DFT results

AlZr3N2 [P63/mmc, no. 194] by DFT (r2SCAN) → formation energy -1.44 eV/atom
K3AuSi4 [Pmmn] by DFT (r2SCAN) → density 3.04 g/cm³, energy above competing phases -27 meV/atom, cohesive energy 3.29 eV/atom